Calculated properties

With HSE06 hybrid DFT, we obtain for LiIn3Cl6 (Fm-3m, No. 225) a calculated energy gap of 3.52 eV.

Calculations on Cs4La3PuO8 (R-3m, No. 166) with HSE06 hybrid DFT yield a calculated energy gap of 1.50 eV.

With r²SCAN+rVV10, we obtain for RhPCl2 (P3m1) a calculated energy gap of 2.04 eV.

With r2SCAN meta-GGA, we obtain for K5CdF8 (I-4, No. 82) a calculated energy gap of 0.00 eV.

Calculations on CaCu3O4 (Pm-3n, No. 223) with HSE06 hybrid DFT yield a calculated energy gap of 2.40 eV.

Calculations on Chevrel phase NpMo6Se8 (R-3) with HSE06 hybrid DFT yield a calculated energy gap of 0.00 eV.

Calculations on KZn2AcF8 (I-4, No. 82) with HSE06 hybrid DFT yield a calculated energy gap of 7.59 eV.

With HSE06 hybrid DFT, we obtain for La3Se5 (P63/mcm, No. 193) a calculated energy gap of 0.00 eV.

Calculations on C7H6N2S (P21/m, No. 11) with HSE06 hybrid DFT yield a calculated energy gap of 4.16 eV.

Calculations on C18H14BrN3O2S (P-1) with HSE06 hybrid DFT yield a calculated energy gap of 3.14 eV.

With r2SCAN meta-GGA, we obtain for K2Na3Pb (R-3m, No. 166) a calculated energy gap of 0.00 eV.

Calculations on Cs3ErF6 (C2/m) with HSE06 hybrid DFT (remark: 4f levels left out) yield a calculated energy gap of 8.16 eV.

Calculations on K4Y3MnS8 (R-3m) with r²SCAN+rVV10 yield a calculated energy gap of 0.00 eV.

With HSE06 hybrid DFT, we obtain for Na2Li2ZrO4 (C2/m, No. 12) a calculated energy gap of 5.05 eV.

Calculations on HgMnI2 (R-3m) with HSE06 hybrid DFT yield a calculated energy gap of 2.81 eV.

Calculations on LiY2MnS5 (Cmc21) with r2SCAN meta-GGA yield a calculated energy gap of 0.77 eV.